Computed values

Calculations on the aqueous-phase reaction between HF and Hf(OH)3(OHfF3) forming HfF4 and Hf(OH)4 (undissociated solutes at 1 mol L⁻¹ in pure water, no explicit solvent molecules) with r2SCAN-D4/SMD//B3LYP-D4 (remark: checked against only a few measurements; the continuum hydrates HF too weakly) yield a Gibbs energy of reaction at 25 °C of -33.5 kJ/mol.
Calculations on the band of the antisymmetric W-O stretch of O bonded to Si and three W (the lower in wavenumber of 2 such; one mode per cell) at the reacting site after the step SiMe3(NMe2) → SiMe3* + NMe2* on O-covered W(110) (2×1, 0.5 ML, threefold hollows) (cell area 1.1 nm²) with DFT-PBEsol (remark: such values missed their lab check in r2SCAN+rVV10; the product may have lower forms) yield a harmonic wavenumber of 339 cm-1.
With HSE06-D3(BJ)//r2SCAN+rVV10, we obtain for the reaction Hf* + 4 F* + H2(g) → Hf vacancy + HfHF3(g) + HF(g) at a top Hf atom (originally bonded to 6 F; already out on the surface, 6.3 Å from its lattice site) on fluorinated monoclinic HfO2(-111) surface at a F coverage of 18.3 nm⁻² (restructured surface, 1.31 nm² supercell) (remark: r2SCAN+rVV10 missed its lab check on which materials etch; the surface has many rebuilt forms, and lower ones may exist; the surface is metastable, as it has a lower form) an overall reaction energy per atom removed of 4.42 eV.
With DFT-r2SCAN, we obtain for the Al_Si–V_O center in zirconium silicate (ZrSiO4) in I41/amd (lowest-energy configuration for each charge state) (remark: the supercell may bias an open shell's anisotropy; not checked against measurements) a slope of the formation energy with tensile biaxial strain in the (001) plane (charge 0) of 5 meV/%, a slope of the formation energy with tensile strain under uniaxial stress along [100] (charge 0, minimum over orientations) of -2 meV/% and a slope of the formation energy with tensile strain under uniaxial stress along [100] (charge 0, maximum over orientations) of 7 meV/%.
With ωB97M-V//ωB97X-D3(BJ), we obtain for the gas-phase oxidative addition IrCp(CO) + Cl2 → IrCpCl2(CO) (remark: this method missed its lab check on transition metals' reaction enthalpies; strong spin-orbit coupling is left out) a reaction enthalpy at 298 K of -402.3 kJ/mol, a Gibbs energy of reaction at 100 °C and 1 bar of -343.9 kJ/mol, a Gibbs energy of reaction at 200 °C and 1 bar of -328.0 kJ/mol, a Gibbs energy of reaction at 300 °C and 1 bar of -312.2 kJ/mol and a Gibbs energy of reaction at 400 °C and 1 bar of -296.4 kJ/mol.
Calculations on a short-circuited metal-ferroelectric-metal capacitor with (001)-oriented Pca21 Hf0.5Zr0.5O2 and RhAl(110) electrodes (idealized single-domain stack with sharp interfaces, ordered alloy film of 8 cation planes, its in-plane lattice imposed on RhAl (CsCl prototype), polarization taken as the change from cubic fluorite) with TASK on r2SCAN+rVV10 geometries (remark: the same calculation in r2SCAN+rVV10 missed its lab check; includes any change in the interface's bonding) yield a change in the electron barrier on polarization switching (pointing away from the electrode minus toward it) of -0.72 eV.
Calculations on interstitial B at the metastable form of the coincidence interface of Si-terminated NiSi2(111) with N-terminated TiN(111) (lowest-energy interstitial position, area per solute 0.88 nm², commensurate at 7:12 surface cells, twist angle of 10.9°, in-plane strains of -2.8% and -2.8% in TiN) with DFT-r2SCAN (remark: not checked against measurements; an idealized interface, with no sites tried inside the TiN; the clean interface may be only metastable) yield a segregation energy from an interstitial site in bulk NiSi2 (negative if bound) of -3.64 eV.
With PBE0-D3(BJ)//ωB97X-D3(BJ), we obtain for the product complex of the gas-phase protolysis Pt(CH3)3Cp + HCl → Pt(CH3)3Cl + CpH (2S+1 = 1) (remark: not checked against measurements) an enthalpy at 298 K relative to the separated reactants of -29.2 kJ/mol.
With PBE0-D3(BJ)//ωB97X-D3(BJ), we obtain for the gas-phase dissociative ionization e⁻ + CoCp(C2Me2)(CO) → Co(C2Me2)(CO) + Cp⁺ + 2 e⁻ (C2Me2: 2-butyne) (remark: not checked against measurements; the double hybrid and the other functionals disagree) a thermochemical threshold energy at 0 K of 11.10 eV.
Calculations on the transition state of the gas-phase addition Mo((CH3)3CN)2Cl2 + H2O → Mo((CH3)3CNH)((CH3)3CN)(OH)Cl2 (along the singlet reaction coordinate) with ωB97X-D3(BJ) yield a H-O distance (breaking bond) of 1.31 Å, a H-O Mayer bond order (breaking bond) of 0.41, a Mo-O distance (forming bond) of 2.20 Å, a Mo-O Mayer bond order (forming bond) of 0.56, a H-N distance (forming bond) of 1.22 Å and a H-N Mayer bond order (forming bond) of 0.47.
Calculations on interstitial O near the a-SiO2/a-InGaZnO4 interface (model 2) (4.0 Å into the amorphous InGaZnO4 from interface 2, bonded to 2 In + 1 Zn at charge +1, bonded to 2 In + 1 Zn at charge -2, Fermi level at the VBM of amorphous InGaZnO4, against O2 molecules) with DFT-HSE06 (remark: one site in one model; the defect moves or rebonds away from this site; not converged with the cell's size; its depth differs with its charge; not checked against measurements) yield a formation energy (charge -1) of 2.77 eV.
With binary-encounter-Bethe (BEB) theory on G0W0 levels//ωB97X-D3(BJ), we obtain for gaseous SiH2(NMe2) (name: (dimethylamido)dihydridosilicon) (remark: this method missed its lab check) a peak total electron-impact ionization cross section of 12.9 Å².